At the r2SCAN+rVV10 level, the etch step (*Ge)(*GeH)2GeH + HF(g) + H2O(g) → (*Ge)(*GeH)2GeF + H2(g) + H2O(g) (HF replacing H, with H2O as the proton's relay) on H-Ge(110) surface with each top Ge atom singly terminated (1.36 nm² cell) shows a d(Ge–F) of the new bond in the product of 1.78 Å.